Computed values

Within PBE0-D3(BJ)//ωB97X-D3(BJ), gaseous PHF2 (name: difluorophosphine) is found to have a vertical ionisation energy (VIE) of 10.80 eV. a slab model of the orthorhombic Pca21 HfO$_{2}$ (001) surface (free-standing, 6 cation layers) (polar axis ∥ c, 1 (O → 2 Cl)/26 Å² on each face, +/− faces defined by as-cut P) was studied in one-shot HSE06 on r2SCAN+rVV10 orbitals and geometries (remark: not checked against measurements; the film left that phase as it relaxed, and what it became depends on the search; the k-mesh can miss a band edge), where its ionisation energy E$_{I}$ on the P+ side equals 8.58 eV, its ionization potential of the negatively polarized surface equals 8.68 eV, its electron affinity of the positive polar surface equals 3.43 eV, its E$_{vac}$ − E$_{CBM}$ at the negative polar face equals 3.54 eV and its calculated energy gap (counting any surface states) equals 5.15 eV. A top In atom (originally bonded to 5 O) carrying 2 OCH3 (the surface has 2 H on its O atoms) on adsorbate-free In$_{2}$O$_{3}$(111) (bixbyite) (1.78 nm² surface cell) was studied in r2SCAN+rVV10 (remark: a state may be metastable), where its In Bader charge equals 1.92 e, its total ligand charge from Bader analysis equals -1.33 e, its outward relaxation of the In atom equals -0.08 angstrom, its shortest surface bond of the In atom equals 2.07 angstrom and its no. of In-surface bonds left equals 3. The etch step (*O)3Si(OCH3) + H2O(g) → (*O)3Si(OH) + CH3OH(g) (H2O replacing OCH3) on hydroxylated α-cristobalite SiO$_{2}$(101) (4.9 OH/nm², single silanols) (1.63 nm² surface cell) was studied in HSE06-D3(BJ)//r2SCAN+rVV10 with a CCSD(T) cluster correction (remark: r2SCAN+rVV10 missed its lab check on barriers), where its activation energy from the adsorbed state equals 1.76 eV, its E$_{TS}$ (relative to separated reactants) equals 1.08 eV and its reverse activation barrier with respect to the adsorbed final state equals 1.58 eV. The etch step (*Si)SiBr3 + Br(g) → *Si• + SiBr4(g) (Br• breaking the last Si-Si back bond) on Si(111) whose top-layer Si atoms each carry one H (1.15 nm² surface cell) was studied in HSE06-D3(BJ)//r2SCAN+rVV10 (remark: not checked against measurements; its electronic state is in doubt; without the halogen atom's spin-orbit coupling), where its energy of the adsorbed products relative to the separated reactants, before desorption equals -1.17 eV. Tetrakis(ethylmethylamido)hafnium adsorbed on a-WO$_{3}$ with 4.1 OH/nm² (W native oxide model) (A = 1.46 nm², P = 10 Pa) was studied in transition-state theory on rev-vdW-DF2//r2SCAN+rVV10 (remark: not checked against measurements; one patch of a glass that a learned potential made), where its log10 of the equilibrium fractional coverage of the molecular (non-dissociated) precursor state at 250 °C, ignoring its reactions equals -4.4. Within ωB97X-D3(BJ), gaseous MoO2(Si(OSiH3)3)Br (remark: a species has a lower, rearranged form) is found to have a dipole moment of 1.07 D. Within HSE06 on r2SCAN geometries, diamond-structure Si (Fd-3m) in which As replaces 1.56% of the atoms (N_As = 7.7×10²⁰ cm⁻³) (neutral dopants arranged periodically, fixed undoped r2SCAN cell, without spin-orbit interaction) (remark: this method missed its lab check) is found to have a calculated band-gap change ΔE$_{g}$ for jellium electron doping of the pure host to the same carrier concentration of -0.024 eV, an optical effective mass for the same electron doping modelled by a uniform neutralising background instead of dopants of 0.351 m₀ and a Drude plasma frequency of the pristine host with the same electron concentration and a uniform compensating background of 1.75 eV. the Ru monovacancy on the Al termination of CsCl-type RuAl(111) (bulk-terminated, minimum-surface-energy termination) was studied in DFT (PBEsol) (remark: not checked against measurements; this ideal face wouldn't be stable in equilibrium; uses lower magnetic states in which it wasn't relaxed), where its effective energy of formation at 300 °C with respect to the bulk stoichiometric crystal equals -0.08 eV. Within ωB97X-D3(BJ), the reactant complex of the gas-phase oxidative addition RhCp + CH3CH2I → Rh(C2H5)CpI (triplet) is found to have an entropy difference ΔS vs. free reactants (298 K, 1 bar) of -135.1 J/(mol K), an overall charge on the first reactant's atoms by Hirshfeld (stockholder) partitioning of -0.17 e and a fragment spin population of reactant 1 of 1.88. Within r2SCAN meta-GGA, Sb substituting for Si at the coincidence interface of tetragonal MoSi2(110) with Si-terminated 3C-SiC(111) (1 solute per 0.71 nm², 4:9 surface unit cell match, twist angle 0.1°, SiC strain -2% and -2.3%) (remark: not checked against measurements; an idealized interface, with no sites tried inside the SiC; includes a transfer of charge that parted faces wouldn't have) is found to have a free-surface segregation energy E$_{seg}$^FS (solute on the SiC fracture surface, referenced to a substitutional site in bulk MoSi$_{2}$, negative if bound) of -3.55 eV. CHOH(ads) → CH(ads) + OH(ads) on W(110) was studied in r2SCAN+rVV10//rev-vdW-DF2 (remark: the same calculation in rev-vdW-DF2 missed its lab check), where its forward activation barrier from the adsorbed reactant equals 0.05 eV. Ir on Zr's site in amorphous Ni50Zr50 (mean over sites) was studied in r2SCAN meta-GGA (remark: not checked against measurements; a learned potential made the glass; some hops differ from the host atom's; only 1 site gave a value; sites were chosen for an easy hop of the host's atom), where its vacancy binding energy, E$_{b}$, with a neighbouring Zr vacancy (positive if attractive) equals -0.23 eV. the Ge-H cleavage reaction between the HF$_{2}$⁻ anion and SiGe in aqueous media (cluster model: Ge(SiH$_{3}$)(OH)$_{2}$-H) (1 M etchant, 3 more waters treated explicitly, associative channel) was studied in ωB97M-V/SMD//B3LYP-D4 (remark: this method missed its lab check), where its Gibbs energy change ΔG for forming the prereaction complex from the separated reactants at 25 °C equals 18.7 kJ/mol, its free energy of TS1 (Ge–F formation with H transfer) relative to the isolated reactants at 25 °C equals 52.2 kJ/mol, its ΔG$_{IM}$ relative to the sum of the isolated reactants (adduct intermediate, T = 25 °C) equals 34.9 kJ/mol, its ΔG(separated reactants → TS2) for Ge–H bond cleavage with transfer of H at 25 °C equals 107.8 kJ/mol and its free energy of the product complex with respect to the isolated reactants at 25 °C equals -22.6 kJ/mol. Within r2SCAN+rVV10, w-GaN:Sc with Sc at 25% of cation sites ((0001) growth plane, -2% biaxial strain, disorder represented by a single quasi-random Ga$_{36}$Sc$_{12}$N$_{48}$ supercell) is found to have a density of 5.491 g/cc, an effective polar optical phonon frequency in the plane normal to c of 564 cm^-1 and an effective frequency of polar phonons polarised along c of 516 cm^-1. N on the Si site in β-Si$_{3}$N$_{4}$ (P6$_{3}$/m) (total spin moment of 1 μB in the 0 charge state and 0 μB in the -1 charge state, with a metastable structure in the 0 charge state) was studied in HISS (remark: such barriers missed their lab check, and real ones can be far lower), where its Marcus activation energy for hole capture by the defect in charge state -1 equals 0.39 eV. Within DLPNO-CCSD(T)/CBS//B3LYP-D4 plus ωB97M-V/SMD solvation, the Ge(OH)$_{3}$-OSiH$_{3}$ + OH⁻ reaction (aqueous, Ge-O cleavage, SiGe oxide cluster model) (1 M etchant, 3 more waters treated explicitly, associative channel) (remark: this method missed its lab check; the change with temperature is unreliable) is found to have a log10 of the Eyring rate constant per bond (s⁻¹) at 80 °C and 1 M etchant of 6.6. A surface Ta atom (bonded to 10 Ta, and to Cl of the adsorbate; level with the adsorbate-free surface's top heavy atom; one of 6 alike) beside reacted AlCl3 (split into Al (on Ta) and 3 × Cl (on Ta)) on bare Ta(110) (coverage 0.81 per nm²) was studied in r2SCAN+rVV10 (remark: other products may be lower), where its shortest Ta-Ta bond distance equals 2.73 angstrom, its maximum Ta–Ta bond length equals 3.35 angstrom and its Ta–Cl bond length to the adsorbate equals 2.52 angstrom. A C atom (in C3H9Si; bonded to 3 H and Si, and to Ru of the surface; one of 2 alike) of reacted SiMe3Cl (split into C3H9Si (on Ru) and Cl (on Ru)) on bare Ru(0001) (coverage 0.99 per nm²) was studied in PBEsol ΔSCF on r2SCAN+rVV10 geometries (remark: its lab check passed, but had no case like this; other products may be lower), where its E$_{B}$(C 1s) (E$_{F}$ = 0, calibrated to one experimental line) equals 283.64 eV. IrSi (Pnma) (0.2 at.% excess Si) was studied in RPBE + dilute-defect thermodynamics (remark: the same calculation in r2SCAN missed its lab check on diffusion in compounds; the perfect crystal would probably distort at 0 K; a lower path may exist; the crystal distorts easily, so it may depend on the cell; may not be converged with the cell's size), where its apparent activation energy for a-axis diffusion by the Ir vacancy mechanism at 300 °C, vacancy formation plus migration equals 2.78 eV, its apparent activation energy for a-axis diffusion by the Si vacancy mechanism at 300 °C, vacancy formation plus migration equals 4.71 eV, its Q$_{eff}$ ∥ a (300 °C, Ir antisite-vacancy pair, formation + migration) equals 9.17 eV, its Q$_{eff}$ ∥ a (300 °C, Si antisite-vacancy pair, formation + migration) equals 3.01 eV, its effective activation energy for divacancy-mediated diffusion along the a axis at 300 °C (formation + migration) equals 4.65 eV and its total effective diffusion barrier (formation + migration) for Ir_i along [100] at 300 °C equals 5.36 eV. Within rev-vdW-DF2//r2SCAN+rVV10, the reaction aniline → NHPh* + H* (by N-H scission) on clean copper (111) surface (0.88 nm² supercell) (remark: r2SCAN+rVV10 missed its lab check on barriers) is found to have an activation barrier from the adsorbed state of 1.40 eV and an apparent activation energy relative to the separated reactants of 0.54 eV. Within ωB97M-V/SMD//B3LYP-D4 with 12 explicit outer waters, the aqueous species Pd(NH$_{3}$)$_{3}$(OH)⁺ (square-planar configuration, multiplicity 1) is found to have a sum of IAO charges on the outer-shell water molecules of 0.03 e. The IDB* configuration of the (11$\bar{2}$0) inversion domain boundary in GaN (P6$_{3}$mc) was studied in HSE06 on r2SCAN geometries (remark: not checked against measurements), where its fault energy per unit area equals 359 mJ/m². Within B2GP-PLYP-D3(BJ)//ωB97X-D3(BJ), the gas-phase dissociative electron attachment e⁻ + WF6(SMe2) → WF5(SMe2) + F⁻ (remark: not checked against measurements) is found to have a reaction threshold energy from thermochemistry at 0 K of 0.51 eV.